A Zr atom (bonded to 7 O at 1.96 to 2.46 Å; 2.7 Å from the defect's centre; 0.9 Å into the amorphous ZrO2 from the interface) at an O vacancy (charge +2; 2.8 Å into the amorphous ZrO2 from the interface) in a stack of amorphous ZrO2 on amorphous SiO2 was studied in PBEsol ΔSCF on HSE06 geometries (remark: atoms' shifts narrowly missed their lab check; one small model of the interface; includes a wider rearrangement of the stack; atoms move off their sites), where its ΔBE (Zr 3d, same atom, with defect minus without) equals 0.72 eV, its initial-state part of the defect-induced Zr 3d BE shift (same atom, with vs. without the defect) equals 0.84 eV and its core-hole screening contribution to the Zr 3d shift with respect to the same atom in the absence of the defect equals -0.12 eV.

The Sc-vacancy pair (Sc_Mg–V_O) in rock salt MgO (ground-state structure at each charge state q) was studied in DD-r2SCAN (remark: the pair may not be bound; the supercell may bias an open shell's anisotropy; not checked against measurements), where its lower bound over defect orientations of the formation energy change per unit tensile biaxial strain in the (001) plane, charge +2, Fermi level at VBM equals -141 meV/%, its maximum dE_f/dε over defect orientations for biaxial tensile strain in the (001) plane, q = +2, E_F at the VBM equals -128 meV/%, its strain sensitivity of the defect formation energy under [110] uniaxial tensile stress, signed minimum over orientations (q = +2, Fermi level at VBM) equals -66 meV/% and its upper limit over orientations of the formation energy vs. tensile strain slope, uniaxial stress along [110], charge +2, Fermi energy at the valence band edge equals -60 meV/%.

the Co monomer on Cu(100) with a quarter of the first-layer atoms replaced by Bi was studied in RPBE (remark: not checked against measurements; the adatom is metastable, as it's lower once it enters or rearranges the surface; the added element's arrangement is assumed), where its activation energy for adatom hopping along the easiest direction equals 0.386 eV and its E_a (exchange mechanism, adatom with surface atom) equals 0.074 eV.

An O atom (bonded to 3 Al at 1.75 to 1.82 Å; 2.6 Å from the defect's centre; 3.3 Å into the amorphous Al2O3 from the interface at the N face (000-1) of GaN) at interstitial H (charge -1; 3.2 Å into the amorphous Al2O3 from the interface at the N face (000-1) of GaN) in a stack of Al2O3 on GaN(0001) was studied in HSE06 ΔSCF (remark: atoms' shifts narrowly missed their lab check; one small model of the interface; the glass has partly ordered; includes a wider rearrangement of the stack), where its ΔBE (O 1s, same atom, with defect minus without) equals -0.64 eV.

Within r2SCAN, Ni on Ta's site in Ta4N3 [I4/mmm] (vacancy-ordered rock-salt structure, the lowest of the inequivalent sites) (remark: not checked against measurements; the ideal crystal is unstable in this method) is found to have a heat of solution of nickel (references: bulk Ni and bulk Ta) of 1.38 eV.

The band of the O-H stretch of weakly hydrogen-bonded OH bonded to Hf and Si (mixed with the O-H stretch of hydrogen-bonded OH bonded to Si; one mode per cell) at the reacting site after the step O-HfCl3* + HCOOH → O-HfCl2(O2CH)* + HCl (earlier: HfCl4 binds at O-H and loses Cl as HCl) on OH-terminated α-cristobalite SiO2(101) with 4.9 single Si-OH groups per nm² (slab model with a cell area of 1.6 nm²) was studied in rev-vdW-DF2 (remark: not checked against measurements; the product may have lower forms), where its IR band intensity per simulation cell (electric field along the surface normal) equals 0.0 km/mol.

Within TASK, Ga_Si near the interface of the Si3N4-capped polar faces of GaN (4.0 Å inside the a-Si3N4 layer, measured from interface 1 with the Ga-face (0001) of GaN, site bonded to 4 N atoms) (remark: one site in one model; shallow levels aren't counted; its rebonding leaves an atom further out short of a bond) is found to have a lowest-energy charge state with the Fermi level at the GaN valence band edge of 1 e and a q (E_F at GaN CBM) of -1 e.

Ta3B4 [Immm] ((100) top surface, current in that plane and perpendicular to [010], single crystal with fully diffuse surfaces) was studied in r2SCAN + a Boltzmann size-effect model (remark: not checked against measurements; its bulk resistivity comes from a calculation that missed its lab check), where its 295 K resistivity of a square nanowire, 5 nm × 5 nm cross-section equals 35.5 uOhm cm, its 295 K resistivity of a square nanowire, 10 nm × 10 nm cross-section equals 23.3 uOhm cm and its 295 K resistivity of a square nanowire, 20 nm × 20 nm cross-section equals 17.1 uOhm cm.

Within RPBE on r2SCAN geometries, Ge diffusion via vacancies in hexagonal MoC [#187] (C-site species + V_C pair, chemical-potential range cut off by elemental precipitation or spontaneous vacancies, stability against other compounds not imposed) (remark: the same calculation in r2SCAN missed its lab check; diffusion in real samples may be far faster) is found to have an activation energy of diffusion with equilibrium vacancies, Mo-rich of 3.88 eV and an activation energy of diffusion with equilibrium vacancies, C-rich of 4.25 eV.

Al on La's site next to Y on La's site in hexagonal La2O3 [P-3m1] (charge -1, spin 1/2, about Cs symmetry, nucleus: Al with 4 O at 1.78 to 1.82 Å, 1 Y at 3.19 Å and 2 La at 3.24 Å, part of the defect, 3.19 Å from the atom with the most spin) was studied in DD-PBE0 on HSE06 geometries, where its aluminum-27 nuclear quadrupole coupling eQV_zz/h equals 8.85 MHz and its atomic spin population (Voronoi partitioning) equals 0.004 electrons.

An O atom (neighbours Ga at 1.86 Å (which has 4 O), In at 2.03 Å (4 O), Zn at 2.07 Å (4 O); 2.88 Å from the defect) at an O vacancy (charge +2; the missing O was bonded to 4 In; nearest metals In at 2.2 Å, In at 2.5 Å, In at 2.6 Å, In at 2.7 Å and In at 3.1 Å) in amorphous phase of In-Ga-Zn-O with 3:1:1 cation stoichiometry was studied in LAK ΔSCF on r2SCAN geometries (remark: not checked against measurements; a learned potential made the glass; without the cell's charged background, about 0.2 eV higher per unit of positive charge), where its ΔBE(O 1s) relative to the O mean in the defect-free film equals 0.75 eV.

The reaction O-H* + InMe3 → O-InMe2* + CH4 (first ligand exchange) on GaN(0001) with 0.75 ML OH and 0.25 ML H2O on the uppermost Ga atoms (ML per top Ga) (1.05 nm² simulation cell) was studied in RPBE//r2SCAN+rVV10 (remark: not checked against measurements; other bonds change too; the polar slab has an unscreened field), where its pre-reaction adsorption energy, negative when bound equals 0.21 eV, its reaction energy ΔE, separated reactants → separated products equals -1.19 eV, its reaction energy ΔE, separated reactants → adsorbed products (before desorption) equals -1.06 eV and its desorption energy of the gaseous product equals -0.12 eV.

Cleavage along a (001) plane decorated with O interstitials in tetragonal MoSi2 [#139] (C11b, O areal density 2.44 atoms/nm², i.e. 1 per 4 primitive cells of the cleavage plane, no net charge, cleavage between layers separated by 1.33 Å, symmetric Si termination) was studied in PBEsol on rescaled r2SCAN geometries (remark: not checked against measurements), where its change in work of separation per O solute atom vs. the undoped crystal, without surface relaxation equals -2.21 eV, its maximum traction under rigid separation (estimated at the r2SCAN peak-traction opening) equals 30.4 GPa and its relative change in peak traction compared with the pure crystal, estimated at the r2SCAN peak opening equals -15.1 %.

Within r2SCAN on r2SCAN+rVV10 geometries, a free-standing (100) film of 8 cation layers cut from non-polar orthorhombic (Pbcn) Hf0.5Zr0.5O2 (indexed on a 4.9 × 5.7 × 5.2 Å cell, Hf and Zr in alternate planes, bare) (remark: not checked against measurements; it may have no barrier to the lower form; only metastable) is found to have a γ_surf (mean of both faces) of 2.03 J/m2, a ΔE_tot w.r.t. the bulk P21/c phase of 577.9 meV per cation and an absolute difference in E_vac between the top and bottom surfaces of 0.00 eV.

Bi on Si's site in Si2N2O [Cmc21] (in its lowest form at each charge) was studied in HSE06 (remark: a doubtful state; not checked against measurements), where its V_rel (q = -1, E_F = VBM) equals 18.1 Å^3, its Ω_rel for q = -1 with E_F at the conduction-band minimum equals 8.8 Å^3, its strain derivative of the defect formation energy, dE_f/dε, for biaxial tension in the (001) plane, q = -1, E_F at the VBM equals -322 meV/% and its linear coefficient of E_f(ε) for uniaxial stress in the [100] direction, ε > 0 in tension, charge state -1, ε_F at the VBM equals -201 meV/%.

An O atom (bonded to 2 Ga and 1 Zn at 1.83 to 1.96 Å) in amorphous phase of In-Ga-Zn-O with 3:2:1 cation stoichiometry (sample 5, generated by quenching, no defect introduced) was studied in LAK on r2SCAN geometries (remark: such values missed their lab check; a learned potential made the glass), where its ¹⁷O C_Q equals 3.76 MHz.

Within HSE06 ΔSCF on r2SCAN geometries, the Sn-vacancy pair (Sn_Ga–V_As) in zinc blende GaAs [#216] (charge +2, atom: Sn with 3 As at 2.69 to 2.70 Å, part of the defect) (remark: such values missed their lab check, which had only other elements; one k-point can split like atoms by about 0.3 eV) is found to have a ΔE_B(Sn 3d) relative to Sn_Ga (q = +1) of -0.35 eV.

An isolated [110] nanowire with a diameter of 0.8 nm, made of cubic HfN [#225] (wire stoichiometry Hf7N7, 14-atom 1D unit cell, alternative spin state, summed moment 0.41 μB/cell, max. local moment 0.37 μB) was studied in RPBE on rescaled r2SCAN geometries (remark: not checked against measurements; another spin state competes), where its G_ball/A (300 K, transport along the wire) equals 0.510 ×10¹⁵ S/m².

A Si dangling bond (backed by two Si and one Ge, a centre of the Pb family) with added O near the interface of SiO2 on Si0.75Ge0.25(001) strained to Si (0.9 Å into the Si0.75Ge0.25 from interface 1) was studied in r2SCAN (remark: one site in one model; the site was built around H, so may be tight; a lower structure may be missing; the passivant also bonds to other atoms; includes a wider rearrangement of the stack; its rebonding leaves an atom further out short of a bond; not checked against measurements), where its energy released on binding a free O atom, with the defect in charge state 0 both before and after equals 7.73 eV, its energy released on binding a free O atom, with the defect in charge state -1 both before and after equals 7.38 eV, its binding energy (BE) relative to gas-phase atomic O (E_F − E_VBM = 0 in Si0.75Ge0.25, positive means bound) equals 7.73 eV, its O binding energy E_b (free-atom reference, positive if bound, E_F at Si0.75Ge0.25 midgap) equals 7.73 eV and its energy released on binding a free O atom with the Fermi level at the bottom of the Si0.75Ge0.25 conduction band equals 7.50 eV.

Within r2SCAN, an isolated [111] nanowire with a diameter of 0.63 nm, made of cubic TiN [#225] (24 atoms/cell, cell formula Ti12N12, 300 K, I ∥ wire axis) (remark: not checked against measurements; magnetic here, unlike the bulk, perhaps spuriously; another spin state competes) is found to have a ballistic conductance G_b of 1.51 G₀, an area-specific ballistic conductance G_bal/A of 0.376 ×10¹⁵ S/m², a ballistic conductance per area normalized to the bulk value of 0.286, a (σ/τ)/(σ/τ)_bulk at equal constant τ of 0.113 and a majority-spin fraction of the ballistic conductance of 34 %.

interstitial oxygen near the interface between amorphous HfO2 and monolayer MoS2 (0.2 Å into the monolayer MoS2 from interface 2, bonded to 1 Hf + 1 S at charge 0, bonded to 1 H + 2 Hf at charge -2) was studied in HSE06+D3(BJ) (remark: one site in one model), where its net spin magnetic moment in charge state -1 equals 1 Bohr magnetons, its O–S bond length, the shortest bond of the O atom, in charge state -1 equals 1.490 angstrom, its atomic charge of O in the intrinsic atomic orbital basis, charge state -1 equals -0.84 e and its largest atomic Hirshfeld spin population, on Mo, charge state -1 equals 0.44 Bohr magnetons.

Within r2SCAN molecular dynamics, the recoil ejection of H from the surface of HF-modified H:Si0.5Ge0.5(100)-(2×1) (1.6 added HF/nm², originally one H per dimer atom) (1.22 nm² slab at 0 K, outermost H launched along the outward normal, 1 bond to substrate Ge) (remark: not checked against measurements) is found to have a threshold recoil energy of 3.24 eV and a threshold recoil energy divided by the unrelaxed removal energy of 1.02.

Within PBEsol ΔSCF on r2SCAN+rVV10 geometries, an F atom (in C4F5; bonded to C; F-C 1.31 Å; one of 2 alike) of reacted hexafluorobutadiene (split into F (on Hf) and C4F5 (on O)) on hydroxylated m-HfO2(-111) surface with terminal OH, bridging OH and H2O coverages of 2.3, 2.3 and 2.3 nm⁻² (at a coverage of 0.76/nm²) (remark: its lab check passed, but had no case like this; other products may be lower) is found to have a F 1s binding energy (referenced to the vacuum level of the adsorbate-free surface, calibrated to one measured line) of 692.97 eV.

Within r2SCAN, a dangling bond on Si back-bonded to one Ge, one O and one Si near the interface between SiO2 and Si0.5Ge0.5(001) strained to the Si lattice (0.7 Å into the Si0.5Ge0.5 from interface 2, total charge 0, reaction: Si-H + H2O → Si-OH + H2) (remark: one path at one site in one model; an end point may not be fully relaxed; not checked against measurements) is found to have an initial-state energy relative to the isolated neutral passivated site and gas-phase H2O of 0.17 eV, a transition-state energy relative to the isolated neutral passivated site and gas-phase H2O of 1.68 eV and a final-state energy relative to the isolated neutral passivated site and gas-phase H2O of 0.25 eV.